Calculated properties

1. tetragonal CaScRh2 in P4/mmm: r2SCAN meta-GGA interband ε2 (0.5 eV) 34, interband ε2 (0.75 eV) 36, interband ε2 (1 eV) 31, interband ε2 (1.25 eV) 21, interband ε2 (1.5 eV) 16, interband ε2 (2 eV) 10
2. cubic ScRuCuGa in F-43m: r2SCAN meta-GGA interband ε2 (3 eV) 14, interband ε2 (5 eV) 8.2
3. rhombohedral Ba2Mg12Ag5 in R-3m: r2SCAN meta-GGA interband ε2 (0.5 eV) 131, interband ε2 (0.75 eV) 92, interband ε2 (1 eV) 43, interband ε2 (1.25 eV) 27, interband ε2 (1.5 eV) 18, interband ε2 (2 eV) 16
4. tetragonal Fe4Pd5Pt in P4/mmm: r2SCAN meta-GGA interband ε2 (3 eV) 12, interband ε2 (5 eV) 5.7
5. MgScS2 in R-3m: r2SCAN meta-GGA interband ε2 (3 eV) 0.84, interband ε2 (5 eV) 4.3
6. tetragonal YRhCuGe2 in I-4m2: r2SCAN meta-GGA interband ε2 (3 eV) 10, interband ε2 (5 eV) 8.5
7. tetragonal Ba2Ag3AlSn4 in P-4m2: r2SCAN meta-GGA interband ε2 (0.5 eV) 36, interband ε2 (0.75 eV) 23, interband ε2 (1 eV) 14, interband ε2 (1.25 eV) 10, interband ε2 (1.5 eV) 12, interband ε2 (2 eV) 15
8. orthorhombic Zr2NiC in Cmcm: r2SCAN meta-GGA interband ε2 (0.5 eV) 36, interband ε2 (0.75 eV) 25, interband ε2 (1 eV) 18, interband ε2 (1.25 eV) 18, interband ε2 (1.5 eV) 17, interband ε2 (2 eV) 20